Calculated properties

PBEsol ΔSCF on r²SCAN+rVV10 geometries run on hydroxylated monoclinic HfO2(-111), with 2.3 terminal OH and 2.3 bridging OH per nm², surface Hf atom (bonded to 6 O, and to N of the adsorbate; 1.6 Å below the adsorbate-free surface's top heavy atom) beside the adsorbed product of the step O-Ta(NMe2)4* + H2O → O-Ta(NMe2)3(OH)* + HNMe2 (earlier: Ta(NMe2)5 binds at O-H and loses NMe2 as HNMe2), coverage 0.76 per nm² (remark: its lab check passed, but had no case like this; the product may have lower forms; less sure for a transition metal in a compound) finished: XPS chemical shift of Hf 4f7/2 from the substrate component = -0.10 eV